{"formula": "free-standing HfO₂ slab (parent phase: polar orthorhombic Pca21, orientation: (010), cation layers: 5)", "case": "uncapped clean surfaces, c-axis polar", "xc": "r²SCAN+rVV10", "remark": "not checked against measurements; it may have no barrier to the lower form; only metastable", "effective CN in cation plane 1, counted from the surface of higher vacuum energy": 5.4, "effective CN in cation plane 2, counted from the surface of higher vacuum energy": 6.8, "effective CN in cation plane 3, counted from the surface of higher vacuum energy": 6.2, "effective CN in cation plane 4, counted from the surface of higher vacuum energy": 6.4, "effective CN in cation plane 5, counted from the surface of higher vacuum energy": 5.0}
{"formula": "T-phase (P42/nmc) ZrO₂ (110) film with 12 layers of metal ions and vacuum on both sides", "case": "clean slab, indexed to a 3.6 × 3.6 × 5.2 Å bulk cell", "xc": "r²SCAN+rVV10", "remark": "not checked against measurements; it may have no barrier to the lower form; only metastable", "effective co-ordination number of cation layer 1, counting inwards from each face and averaging the two": 4.7, "effective co-ordination number of cation layer 2, counting inwards from each face and averaging the two": 6.0, "effective co-ordination number of cation layer 3, counting inwards from each face and averaging the two": 6.7, "effective co-ordination number of cation layer 4, counting inwards from each face and averaging the two": 6.8, "effective co-ordination number of cation layer 5, counting inwards from each face and averaging the two": 6.7, "effective co-ordination number of cation layer 6, counting inwards from each face and averaging the two": 6.7}
{"formula": "a free-standing (100) film of 6 cation layers cut from monoclinic (P21/c) Hf0.5Zr0.5O2", "case": "Hf and Zr in alternate planes, with 2 HCl taken up on each face per 27 Å² cell", "xc": "r²SCAN+rVV10", "remark": "not checked against measurements", "effective co-ordination number of cation layer 1, counting inwards from each face and averaging the two": 6.7, "effective co-ordination number of cation layer 2, counting inwards from each face and averaging the two": 6.8, "effective co-ordination number of cation layer 3, counting inwards from each face and averaging the two": 6.8}